| Compound | Case | Functional | Remark | Result |
|---|---|---|---|---|
| gaseous Zn(NiPr2)⁺ | triplet, cation of: (diisopropylamido)zinc | ωB97X-D3(BJ) | a ground state's spin is unsure; the ion is at best metastable | Hirshfeld charge on Zn 0.50 e; Hirshfeld charge on the diisopropylamido ligand 0.50 e; integrated spin density on the Zn atom (Hirshfeld partitioning) 0.86; Hirshfeld spin population on the diisopropylamido ligand 1.14 |
| gaseous ZnH(OSiMe3)⁺ | doublet, cation of: hydrido(trimethylsiloxo)zinc | ωB97X-D3(BJ) | - | Hirshfeld charge on Zn 0.60 e; partial charge (Hirshfeld) of the lone H on central Zn -0.10 e; Hirshfeld charge on the trimethylsiloxo ligand 0.50 e; integrated spin density on the Zn atom (Hirshfeld partitioning) 0.01; integrated spin density on the monoatomic H ligand of the central Zn (Hirshfeld partitioning) 0.00; Hirshfeld spin population on the trimethylsiloxo ligand 0.99 |
| gaseous ZnH(SMe)⁺ | doublet, cation of: hydrido(methanethiolato)zinc | ωB97X-D3(BJ) | - | Hirshfeld charge on Zn 0.58 e; partial charge (Hirshfeld) of the lone H on central Zn -0.07 e; Hirshfeld charge on the methanethiolato ligand 0.49 e; integrated spin density on the Zn atom (Hirshfeld partitioning) 0.04; integrated spin density on the monoatomic H ligand of the central Zn (Hirshfeld partitioning) -0.01; Hirshfeld spin population on the methanethiolato ligand 0.97 |
| gaseous Zn(OEt)2⁻ | doublet, anion of: diethoxozinc | ωB97X-D3(BJ) | - | Hirshfeld charge on Zn 0.11 e; least positive Hirshfeld charge on one ethoxo ligand -0.56 e; most positive Hirshfeld charge on one ethoxo ligand -0.55 e; integrated spin density on the Zn atom (Hirshfeld partitioning) 0.80; lowest Hirshfeld spin population on one ethoxo ligand 0.07; highest Hirshfeld spin population on one ethoxo ligand 0.13 |
| gaseous Zn(OH)(acac)⁻ | doublet, anion of: (acetylacetonato)(hydroxo)zinc | ωB97X-D3(BJ) | - | Hirshfeld charge on Zn 0.52 e; Hirshfeld (stockholder) charge of coordinated OH -0.42 e; Hirshfeld partial charge on the acetylacetonate (acac) group -1.10 e; integrated spin density on the Zn atom (Hirshfeld partitioning) 0.01; Hirshfeld spin population of the OH ligand 0.00; Hirshfeld spin population on the acetylacetonato ligand 0.99 |
| gaseous ZnMe(OtBu) | name: (tert-butoxo)(methyl)zinc | ωB97X-D3(BJ) | - | Hirshfeld charge on Zn 0.53 e; q_Hirshfeld(CH₃) -0.20 e; OtBu Hirshfeld charge -0.33 e |
| gaseous Zn(tBu)2⁺ | doublet, cation of: bis(tert-butyl)zinc | ωB97X-D3(BJ) | - | Hirshfeld charge on Zn 0.54 e; Hirshfeld charge on each tert-butyl ligand 0.23 e; integrated spin density on the Zn atom (Hirshfeld partitioning) 0.01; Hirshfeld spin population on each tert-butyl ligand 0.49 |
| gaseous ZnCl(NEt2) | name: chloro(diethylamido)zinc | ωB97X-D3(BJ) | - | Hirshfeld charge on Zn 0.51 e; Hirshfeld charge on Cl -0.32 e; net Hirshfeld charge on the diethylamide ligand -0.19 e |
| gaseous ZnCl2(PH3) | name: dichloro(phosphine)zinc | ωB97X-D3(BJ) | - | Hirshfeld charge on Zn 0.43 e; Hirshfeld partial charge on each chlorine atom -0.35 e; sum of Hirshfeld atomic charges over the phosphine ligand 0.27 e |
| gaseous ZnCl2(OH2)⁻ | doublet, in loosely held pieces, anion of: aquadichlorozinc | ωB97X-D3(BJ) | - | Hirshfeld charge on Zn 0.06 e; Hirshfeld partial charge on each chlorine atom -0.45 e; integrated spin density on the Zn atom (Hirshfeld partitioning) 0.81; Hirshfeld spin density on each chlorine atom 0.10 |
| gaseous ZnMeF | name: fluoro(methyl)zinc | ωB97X-D3(BJ) | - | Hirshfeld charge on Zn 0.57 e; q_Hirshfeld(CH₃) -0.18 e; Hirshfeld charge on F -0.39 e |
| gaseous ZnCl2⁻ | doublet, anion of: zinc dichloride | ωB97X-D3(BJ) | - | Hirshfeld charge on Zn 0.02 e; Hirshfeld partial charge on each chlorine atom -0.51 e; integrated spin density on the Zn atom (Hirshfeld partitioning) 0.80; Hirshfeld spin density on each chlorine atom 0.10 |
| gaseous ZnCpMe⁺ | doublet, rearranged, cation of: (cyclopentadienyl)(methyl)zinc | ωB97X-D3(BJ) | - | Hirshfeld charge on Zn 0.59 e; integrated spin density on the Zn atom (Hirshfeld partitioning) 0.02 |
| gaseous ZnCl(OSiH3)⁻ | doublet, anion of: chloro(siloxo)zinc | ωB97X-D3(BJ) | - | Hirshfeld charge on Zn 0.10 e; Hirshfeld charge on Cl -0.49 e; Hirshfeld charge on the siloxo ligand -0.62 e; integrated spin density on the Zn atom (Hirshfeld partitioning) 0.83; integrated spin density on the Cl atom (Hirshfeld partitioning) 0.09; Hirshfeld spin population on the siloxo ligand 0.08 |
| gaseous ZnClBr | name: bromochlorozinc | ωB97X-D3(BJ) | - | Hirshfeld charge on Zn 0.53 e; Hirshfeld charge on Cl -0.28 e; Hirshfeld charge on Br -0.25 e |
| gaseous Zn(O2CH)2⁺ | doublet, rearranged, cation of: bis(formato)zinc | ωB97X-D3(BJ) | - | Hirshfeld charge on Zn 0.82 e; integrated spin density on the Zn atom (Hirshfeld partitioning) 0.00 |
| gaseous Zn(NH2)⁺ | singlet, cation of: amidozinc | ωB97X-D3(BJ) | - | Hirshfeld charge on Zn 0.99 e; Hirshfeld partial charge on the amido ligand 0.01 e |
| gaseous ZnCl2(NH3)⁻ | doublet, anion of: amminedichlorozinc | ωB97X-D3(BJ) | - | Hirshfeld charge on Zn 0.00 e; Hirshfeld partial charge on each chlorine atom -0.54 e; sum of Hirshfeld atomic charges over the NH3 ligand 0.08 e; integrated spin density on the Zn atom (Hirshfeld partitioning) 0.79; Hirshfeld spin density on each chlorine atom 0.07; spin population on the ammine ligand from Hirshfeld analysis 0.07 |
| gaseous Zn(iPr)⁻ | singlet, anion of: isopropylzinc | ωB97X-D3(BJ) | - | Hirshfeld charge on Zn -0.41 e; Hirshfeld charge on the isopropyl group -0.59 e |
| gaseous Zn(SiH3) | name: (silyl)zinc | ωB97X-D3(BJ) | - | Hirshfeld charge on Zn 0.14 e; q_Hirshfeld(SiH3) -0.14 e; integrated spin density on the Zn atom (Hirshfeld partitioning) 0.70; Hirshfeld spin population on the SiH₃ ligand 0.29 |